r2SCAN+rVV10//rev-vdW-DF2 gives the elementary step HCOOH* → HCOO* + H* on Ru(101̄5) precovered with 1.8 cyclopentadienyl groups per nm² (1.69 nm² cell) (remark: not checked against measurements) a reaction energy at infinite separation of the adsorbed species of -1.65 eV.
RPBE//rev-vdW-DF2 gives the conversion of adsorbed CH₃ and adsorbed oxygen into adsorbed CH₂ and adsorbed OH on Rh(100) (remark: not checked against measurements) a reaction energy at infinite separation of the adsorbed species of -0.21 eV.
r2SCAN+rVV10//rev-vdW-DF2 gives CH₃CH₂OH* → CH₂CH₂OH* + H* on Ir(111) with 1.9 hfac ligands per nm² preadsorbed (1.61 nm² cell, hfac: hexafluoroacetylacetonate) (remark: not checked against measurements) a reaction energy at infinite separation of the adsorbed species of -0.16 eV.
HSE06-D3(BJ)//r2SCAN+rVV10 with a ωB97M-V cluster correction predicts that the reaction GaMe3 → GaMe2* + Me* (dissociative adsorption) on bare siloxane-terminated α-quartz SiO₂(0001) (1.44 nm² cell) (remark: not checked against measurements; another bond may react more easily; may be largely strain) has a reaction energy relative to the separated reactants of 2.19 eV.
optB88-vdW//rev-vdW-DF2 gives the reaction AlH2(Me-amd)* → AlH(Me-amd)* + H* on Al/Cu-terminated θ-CuAl2(101) (Me-amd: N,N'-dimethylacetamidinate) (remark: this method puts whole depositions too far uphill) a reaction energy at infinite separation of the adsorbed species of -0.09 eV.
optB88-vdW//rev-vdW-DF2 predicts that decomposition of Si₃H₈* to SiH₃SiH₂SiH₂* + H* on Co/Si-terminated CoSi(100) preloaded with 1.9 (EtCp)/nm² (1.56 nm² cell) (remark: not checked against measurements; it may split as it lands) has a reaction energy at infinite separation of the adsorbed species of -0.50 eV.
RPBE//rev-vdW-DF2 predicts that the surface reaction SiH₃N(CH₃)₂* → N(CH₃)₂* + SiH₃* on tetragonal MoSi₂(110) (Mo/Si termination) (remark: not checked against measurements) has a reaction energy at infinite separation of the adsorbed species of 0.09 eV.
r2SCAN+rVV10//rev-vdW-DF2 predicts that dissociation of adsorbed AlH₂(N(CH₃)₃) into adsorbed AlH(N(CH₃)₃) and an adsorbed H atom on the Al/Ru-terminated (110) surface of RuAl (remark: this method puts whole depositions too far uphill; the slab's lower magnetic state isn't used) has a reaction energy at infinite separation of the adsorbed species of -0.07 eV.
optB88-vdW//rev-vdW-DF2 predicts that the surface dissociation step SiCl₂I* + * → SiClI* + Cl* on Si/Ti-terminated Ti₅Si₃(0001) (remark: not checked against measurements; the program warned about an electronic state) has a reaction energy at infinite separation of the adsorbed species of -1.47 eV.
optB88-vdW//rev-vdW-DF2 gives cleavage of hydrogen from surface-bound CH₃CH₂CH₂CH₂, with CH₃CH₂CH₂CH and H both staying adsorbed, on Ni₂Al₃(101̄1) terminated by aluminum (remark: not checked against measurements) a reaction energy at infinite separation of the adsorbed species of -0.06 eV.
HSE06-D3(BJ)//r2SCAN+rVV10 predicts that the etch step *HfBr + HBr(g) → *HfBr-Br + H (on 1 O), where Br is shared with Hf (HBr splitting its H-Br bond; once the site has reacted with 1 HBr) on clean (1̄11) facet of m-HfO₂ (1.31 nm² cell) (remark: not checked against measurements; other bonds change too; the product isn't quite the equation's) has a reaction energy from the separated reactants to the product of -1.11 eV.
RPBE//rev-vdW-DF2 predicts that the reaction Si3H8* → SiH3SiH2* + SiH3* on Si-terminated NiSi2(111) precovered with 1.7 PF3 per nm² (1.15 nm² cell) (remark: not checked against measurements; an adsorbed state may be short-lived) has a reaction energy at infinite separation of the adsorbed species of -1.12 eV.
optB88-vdW//rev-vdW-DF2 predicts that the reaction AlH(N(CH3)3)* → AlH* + N(CH3)3* on Al/Cu-terminated η2-CuAl(001) (axes b < c < a) (remark: this method puts whole depositions too far uphill) has a reaction energy at infinite separation of the adsorbed species of -0.18 eV.
optB88-vdW//rev-vdW-DF2 gives cyclo[C(CH₃)(SiH)CHCHCHCH](ads) → cyclo[C(CH₃)(Si)CHCHCHCH](ads) + H(ads) on Si-terminated HfSi(210) (axis convention b < c < a) (remark: not checked against measurements) a reaction energy at infinite separation of the adsorbed species of 0.34 eV.
rev-vdW-DF2 gives the surface reaction NH₃* + Br* → NH₂* + HBr* on D0₂₃-structured ZrAl₃(110) terminated by Al (remark: not checked against measurements) a reaction energy at infinite separation of the adsorbed species of 1.03 eV.
HSE06-D3(BJ)//r2SCAN+rVV10 predicts that the reaction N-SiHCl2* + N → N-SiCl2* + NH (hydrogen abstraction by a radical; following N-H* + SiHCl3 → N-SiHCl2* + HCl; the grafted Si is bonded to one NH of the surface) on β-Si₃N₄(0001) terminated with 6.0 NH₂ and 6.0 NH groups per nm² (1.50 nm² cell) (remark: not checked against measurements) has an E(separated products) − E(separated reactants) of 0.25 eV, a ΔE_rxn from separated reactants to products still adsorbed on the surface of 0.07 eV and an energy cost of releasing the product molecule from the surface into the gas phase of 0.17 eV.
rev-vdW-DF2 gives CH₃C(C)NH₂(a) → CH₃C(C)NH(a) + H(a) on the Pt(111) facet (remark: not checked against measurements) a reaction energy at infinite separation of the adsorbed species of 0.56 eV.
PBE0-D3(BJ) on r2SCAN+rVV10 geometries gives the reaction Si-N + HBr → Si-Br + H-N of one molecule with one Si-N bond in glassy Si₄O₅N₂ (at one 1.75 Å bond picked for a low transition state, with the attacked Si bonded to 2 O and 2 N, and the leaving N to 3 Si at angles of 115° and 129° to the bond) (remark: the same calculation in r2SCAN+rVV10 missed its lab check on reaction energies; a learned potential made the glass; the attacked bond doesn't fully break) an E(product) − E(empty glass) − E(free molecule) of -0.30 eV.
rev-vdW-DF2 predicts that SiBrN(CH₃)₂* dissociation to N(CH₃)₂* and SiBr* on the silicon-terminated (021) surface of C49-phase TiSi₂ (a < c < b setting) (remark: not checked against measurements) has a reaction energy at infinite separation of the adsorbed species of -0.42 eV.
RPBE//r2SCAN+rVV10 gives the reaction O-InMe2* + O → O-InOMe* + Me (ligand's substitution by a radical; following O-H* + InMe3 → O-InMe2* + CH4; the grafted In is bonded to one O and one OH of the surface) on hydroxylated bixbyite In₂O₃(111) with 3.4 bridging OH/nm² (1.78 nm² cell) (remark: not checked against measurements) an energy of reaction between isolated reactants and isolated products of -0.73 eV, a reaction energy to the adsorbed product state, referenced to the separated reactants, before desorption of -0.67 eV and an E_des (product) of -0.06 eV.
rev-vdW-DF2//r2SCAN+rVV10 predicts that the reaction SH* → S* + H* (decomposition of an adsorbed fragment; the group's H moves to a surface P atom that is three or more bonds from its site, and its S atom bonds to a surface Ga atom that is two bonds from its site) at two bonded surface atoms (Ga-SH and P-H) on otherwise adsorbate-free GaP(110) (1.25 nm² cell) (remark: not checked against measurements) has a ΔE of 0.59 eV and a reaction energy (to the product, at the best site found) of 0.33 eV.
HSE06-D3(BJ)//r2SCAN+rVV10 predicts that the etch step (*Ge)GeF3 + F(g) → *Ge• + GeF4(g) (F• breaking the last Ge-Ge back bond) on Ge(111):H with one H per top Ge (1.25 nm² cell) (remark: not checked against measurements; its electronic state is in doubt) has an E_rxn, isolated reactants to isolated products of -1.88 eV.
r2SCAN+rVV10//rev-vdW-DF2 predicts that cleavage of fluorine from surface-bound CH₃F, with CH₃ and F both staying adsorbed, on Mo₅Si₃(110) terminated by silicon (remark: not checked against measurements) has a reaction energy at infinite separation of the adsorbed species of -2.10 eV.
optB88-vdW//rev-vdW-DF2 predicts that the dissociation step *HfH(NH₂)Cl₂ → *HfHCl₂ + *NH₂ on the (100) facet of HfN terminated by both Hf and N (remark: this method puts whole depositions too far uphill) has a reaction energy at infinite separation of the adsorbed species of 1.20 eV.